Computed values

## ZrTaN2 in C2/m, (010) surface, 4.6 Å film
PET-MAD-S 1.6 (machine-learned potential) results
surface energy: 2.6 J/m2

## Sb2Te3(100) surface in Immm, #71, 6.5 Å film
DFT-PBE results
remark: doubtful: it includes the strain energy of another functional's geometry
surface energy: 0.2 J/m2

## fcc Au(111) surface, 4.7 Å film
DFT-PBEsol results
surface energy: 1.0 J/m2
observed: Au (fcc, Fm-3m): mean surface energy = 1.4 J/m²

## B2 HfCo(110) surface, 4.5 Å film
PW91 results
remark: doubtful: it includes the strain energy of another functional's geometry
surface energy: 1.8 J/m2

## FePt in R-3m, (11-20) surface, 5.4 Å film
SevenNet-l3i5 (machine-learned potential) results
surface energy: 2.0 J/m2

## TaWGeSi3(010) surface in Amm2, #38, 4.6 Å film
SevenNet-l3i5 (machine-learned potential) results
surface energy: 1.1 J/m2

## YSc2In3N6(100) surface in C2/m, #12, 7.0 Å film
SevenNet-l3i5+D3(BJ) (machine-learned potential) results
surface energy: 1.3 J/m2

## B2NAs(010) surface in C2/m, #12, 3.9 Å film
PET-MAD-S 1.6 (machine-learned potential) results
surface energy: 1.3 J/m2

## RbO(100) surface in Immm, #71, 10.4 Å film
SevenNet-l3i5 (machine-learned potential) results
surface energy: 0.4 J/m2

## ordered Hf0.5Zr0.5Si2(100) surface in Pmma, #51, 3.7 Å film
PET-MAD-S 1.6 (machine-learned potential) results
surface energy: 1.6 J/m2

## In2O3(100) surface in C2/m, #12, 17.4 Å film
CHGNet 0.3.0 (machine-learned potential) results
surface energy: 0.6 J/m2

## 4H-Ag(0001) surface, 4.7 Å film
DFT-PBE results
surface energy: 0.7 J/m2
observed: Ag (Fm-3m): mean surface energy = 1.14 J/m²

## TiIrSi2(010) surface in Pmc2_1, #26, 4.7 Å film
DFT-PBE results
surface energy: 1.4 J/m2

## orthorhombic CaF2(010) surface, 7.3 Å film
DFT-PBEsol results
remark: doubtful: it includes the strain energy of another functional's geometry
surface energy: 0.6 J/m2
observed: CaF2 (Fm-3m): surface energy = 0.45 J/m² (298 K)

## Mg2SnSiN4 in I-4, (100) surface, 9.4 Å film
optB88-vdW results
remark: doubtful: it includes the strain energy of another functional's geometry
surface energy: 2.9 J/m2

## CoAgCu(110) surface in I4mm, #107, 7.4 Å film
MACE-MPA-0 (machine-learned potential) results
surface energy: 1.1 J/m2

## hexagonal GeSb2Te4 in R-3m, (10-11) surface, 7.5 Å film
MACE-MPA-0 (machine-learned potential) results
surface energy: 0.2 J/m2

## V4GaS8(001) surface in F-43m, #216, 14.6 Å film
DFT (r2SCAN) results
remark: doubtful: it includes the strain energy of another functional's geometry
surface energy: 0.4 J/m2

## theta-Al2O3 in C2/m, (001) surface, 16.5 Å film
DFT (r2SCAN) results
surface energy: 1.7 J/m2
observed: Al2O3 (phase not stated): mean surface energy = 0.905 J/m² (face)

## ordered RuGe0.5Si0.5(100) surface in P2_1, #4, 14.4 Å film
PET-OMat-S (machine-learned potential) results
surface energy: 1.8 J/m2

## ordered RuP0.5Sb0.5(100) surface in Pmn2_1, #31, 4.7 Å film
DFT (r2SCAN) results
remark: doubtful: it includes the strain energy of another functional's geometry
surface energy: 1.4 J/m2

## B20 CoSi(001) surface, 13.3 Å film
rVV10 results
remark: doubtful: it includes the strain energy of another functional's geometry
surface energy: 2.1 J/m2

## ordered NiGe0.5Si0.5(100) surface in P2_1, #4, 9.2 Å film
SevenNet-0 (machine-learned potential) results
surface energy: 0.3 J/m2

## orthorhombic AgInS2(010) surface, 12.3 Å film
DFT (r2SCAN) results
surface energy: 0.4 J/m2